* Fe₆HTi₆ in P4/mmm: r²SCAN ΔE_f -0.2 eV atom⁻¹
* Cs₄PoRb₄ in I4/m: r²SCAN ΔE_f -0.3 eV atom⁻¹
* AlB₄Sc in P6/mmm: r²SCAN ΔE_f -0.5 eV atom⁻¹
* Bi4Ta9Nb3S24 in P-62m: HSE ΔE_f -1.1 eV atom⁻¹
* Ir₂LaOs₂Si₄Sr in P4̄m2: r²SCAN ΔE_f -0.9 eV atom⁻¹
* Cu₃Ge₁₅O₂₆ in Pm: GGA-PBEsol ΔE_f -1.5 eV atom⁻¹
* Be₂Cu in I4/mmm: r²SCAN ΔE_f -0.1 eV atom⁻¹
* tetragonal Na₃PS₄: r2SCAN+rVV10 ΔE_f -1.1 eV atom⁻¹
* ordered CsGe₀.₅Si₀.₅ in I4̄c2: r²SCAN ΔE_f -0.2 eV atom⁻¹
* BiGaIn₂O₅ in P6̄m2: r²SCAN ΔE_f -1.7 eV atom⁻¹
* Cs₂LiO₄P in Cmc2₁: r²SCAN ΔE_f -2.4 eV atom⁻¹
* BiHf4S3 in P-6m2: r²SCAN ΔE_f -1.2 eV atom⁻¹
* B₂BeO₆Si in Fdd2: r²SCAN ΔE_f -2.6 eV atom⁻¹
* C₆Li₂Pd in R3̄m: HSE ΔE_f 0.8 eV atom⁻¹
* CNY₃ in Imm2: r²SCAN ΔE_f -1.0 eV atom⁻¹
* GeP in Fm3̄m: r²SCAN ΔE_f 0.2 eV atom⁻¹; vs expt.: GeP (C2/m): formation enthalpy -21 kJ/mol (298.15 K)